Simulation summary

formula  case  method  remark  transition level above valence band of 4H-SiC (-1/-2) [eV]
Si dangling bond (backed by two C and one N) with Sb substituted for the Si, near the interface of nitrided SiO2 on 4H-SiC(11-20)  interface 1, 0.7 Å inside the 4H-SiC  hybrid DFT (HSE06)  one site in one model; one charge is only metastable; its depth differs with its charge; this method missed its lab check  4.00